Simulation summary

Rb7Ce3GdMnS12 (C2), (132) surface
functional: r²SCAN+rVV10
surface energy: 0.42 J/m2

(0001) hexagonal Zr₂Co₃Ga surface (P6₃/mmc, No. 194), no spin
functional: PBEsol
surface energy: 2.28 J/m2

(010) orthorhombic DyAlO₃ surface
functional: r²SCAN
surface energy: 1.74 J/m2

(100) orthorhombic Sc₃CoSb₂ surface (Pnma, No. 62)
functional: r²SCAN
surface energy: 1.06 J/m2

Zr6CN (P-31c), (10-10) surface
functional: r²SCAN
surface energy: 1.99 J/m2

Sr3LaZnRuO8 (Amm2), (011) surface
functional: r²SCAN
surface energy: 0.93 J/m2

Ti3TaC3N (Pm-3m), (100) surface
functional: r²SCAN
surface energy: 1.68 J/m2

(110) cubic Sr₂RhH₆ surface (Fm-3m, No. 225)
functional: r²SCAN
surface energy: 0.62 J/m2

(01-12) rhombohedral CaZrO₃ surface (R3c, No. 161)
functional: r²SCAN
surface energy: 1.42 J/m2

(310) cubic NiBe surface (Pm-3m, No. 221), no spin
functional: r²SCAN
surface energy: 2.78 J/m2

(10-14) rhombohedral CaUSb₂ surface (R-3m, No. 166)
functional: r²SCAN
surface energy: 0.55 J/m2

TaMnAl (Cmcm), (101) surface
functional: r²SCAN
surface energy: 2.38 J/m2

(110) tetragonal ZnGa₂GeAs₄ surface (I-4, No. 82)
functional: r²SCAN
remark: may be polar
surface energy: 0.75 J/m2

(10-11) rhombohedral VFe₄Co₃ surface (R-3m, No. 166)
functional: r²SCAN
surface energy: 2.56 J/m2

La3Te3S (R3c), (11-20) surface
functional: r²SCAN+rVV10
surface energy: 0.66 J/m2

Zr2Fe3Co (R-3m), (0001) surface
functional: r²SCAN
surface energy: 2.40 J/m2

TiTa2 (P42/mnm), (101) surface
functional: r²SCAN
surface energy: 2.37 J/m2

(001) triclinic LuBiSc₂(BO₃)₄ surface (P1, No. 1)
functional: r²SCAN
surface energy: 0.85 J/m2

(0001) trigonal NaPt₈ surface (P-3m1, No. 164)
functional: r²SCAN
surface energy: 1.13 J/m2

(101) tetragonal Fe₃CoAl₄ surface (P4/mmm, No. 123)
functional: r²SCAN
surface energy: 2.36 J/m2

Nb5Pd4Au6 (P42/n), (001) surface
functional: r²SCAN
surface energy: 1.97 J/m2

(111) tetragonal Ir₆BeZnGa₄ surface (P4mm, No. 99)
functional: PBEsol
surface energy: 2.06 J/m2

(110) tetragonal BaAg₂O₄ surface (I4₁/a, No. 88)
functional: r²SCAN
remark: may be polar
surface energy: 1.26 J/m2

(001) tetragonal Re₃TcGa₂Al₂Si₄ surface (P4mm, No. 99)
functional: r²SCAN
remark: may be polar
surface energy: 1.91 J/m2